{"formula": "rhombohedral Ni₂BiYO₆", "sg": "R3, rhombohedral", "xc": "r2SCAN+U shifted to the HSE06 gap", "ordinary-ray index of refraction at a wavelength of 589 nm": 2.39, "refractive index n in the crystallographic c direction at λ = 589 nm": 2.27}